According to r2SCAN meta-GGA, tungsten silver selenide (W6AgSe8) (R-3) (fixed Cr6AgSe8 cell) has a density of states within about 0.4 eV of the Fermi energy of 0.492 states/eV per atom, a G_VRH of 38.26 GPa, a Young's modulus (Voigt–Reuss–Hill average) of 105.2 GPa, an elastic tensor component C11 of 170.0 GPa, an elastic tensor component C12 of 99.72 GPa and an elastic tensor component C13 of 113.8 GPa.
At the PET-OMAD-S (machine-learned potential) level, Cs2K2Mg4Sb3As (I4mm) shows a V/N of 32.4 Å³/atom.
According to rev-vdW-DF2, L10 AuCu (P4/mmm) (-1.5% isotropic strain within the (100) plane) has a density of states within about 0.2 eV of the Fermi energy of 0.299 states/eV per atom, a mean Fermi velocity ⟨vF⟩ of 11.19 10⁵ m/s, a strain-induced change in total energy of 3.319 meV/atom and a mean in-plane stress σ∥ (positive = tensile) of -1.780 GPa.
At the LAK level, GeBiSbTe4 (Cm) shows a computed electronic band gap of 0.37 eV. When GeBiSbTe4 (trigonal, R-3m) is measured, the band gap is 0.2 eV.
At the GGA-PBEsol level, intermetallic Ba4PtNi (C2/m) shows a V/N of 41.2 Å³/atom.
According to HSEsol, CCl3F3Ge (C2/m) has a computed minimum vertical band gap of 6.361 eV.
At the optB86b-vdW level, Mn2IrCo2PdGa2 (P-4m2) (at 8 GPa) shows a density of states within about 0.2 eV of the Fermi energy of 0.372 states/eV per atom, a spin polarization P close to the Fermi level of 56.57 % and a largest single-site spin moment (m_max) of 3.200 μ_B.
According to HSE06 hybrid DFT, intermetallic MnRu2Ga (R-3m) (+1.5% biaxial strain parallel to (10-10), zero out-of-plane strain) has a density of states within about 0.4 eV of the Fermi energy of 0.533 states/eV per atom, a largest single-site spin moment (m_max) of 3.792 μ_B, a strain-induced change in total energy of 9.080 meV/atom and a mean in-plane stress σ∥ (positive = tensile) of 6.879 GPa.
At the SevenNet-l3i5 (machine-learned potential) level, bismuth diselenide (Ibam) (remark: doubtful) shows a formation energy of -0.18 eV/atom.
At the r2SCAN+rVV10 level, lithium ytterbium gold phosphide (LiYbAu2P2) (P-3m1) shows a computed electronic band gap of 0.00 eV.
According to r2SCAN-L, intermetallic HfMn2Al5 (I4/mmm) has a density of states within about 0.4 eV of the Fermi energy of 0.407 states/eV per atom and a largest single-site spin moment (m_max) of 2.518 μ_B.
According to r2SCAN meta-GGA, Na2PbGe2Te4 (C2/m) has a crystal density of 5.573 g/cm3, an average distance from each atom to its closest neighbor of 2.922 Å, a unit-cell parameter a of 17.23 Å, a b of 4.182 Å, a lattice parameter c of 8.566 Å and a ∠(a, c) of the conventional cell of 118.6 deg.